According to DFT-r2SCAN, W at the Al position in ordered In$_{0.5}$Al$_{0.5}$P (space group P$\bar{4}$m2, tetragonal) has a Bader charge of the W atom in charge state +2 of 1.24 e, a Bader charge of the W atom in charge state +1 of 1.17 e and a Bader charge of the W atom in charge state -1 of 0.90 e.

At the DFT-HSE06 level, W on Mo's site in a stack of monoclinic HfO2(010) between Mo(110) electrodes with 5.6 more O per nm² (in the electrode's outer plane at interface 1, at a site bonded to 9 Mo + 2 O, 9.4×10¹³ per cm²) (remark: one site in one model) shows a Bader charge of the W atom of 0.47 e.